Within DD-PBE0 on HSE06 geometries, the C_As-V_As complex in GaAs (charge -1, spin 1/2, about C1 symmetry, nucleus: As with 4 Ga at 2.44 to 2.51 Å, 2.48 Å from the atom with the most spin) (remark: this charge is never the stable one; the isotropic part lacks core polarization) is found to have an isotropic hyperfine coupling to arsenic-75 of 114 MHz and an axial hyperfine interaction parameter b for ⁷⁵As (where A∥ = a + 2b) of 17.5 MHz.

The As_N-Fᵢ complex in GaN (charge 0, spin 1/2, about Cs symmetry, nucleus: As with 1 F at 2.15 Å and 4 Ga at 2.30 to 2.40 Å, part of the defect and with the most spin) was studied in r2SCAN on HSE06 geometries (remark: this charge is never the stable one; the isotropic part lacks core polarization; in a test radical the isotropic part was over 25% off the all-electron value), where its isotropic hyperfine coupling to arsenic-75 equals 70.5 MHz and its axial hyperfine interaction parameter b for ⁷⁵As (where A∥ = a + 2b) equals 163 MHz.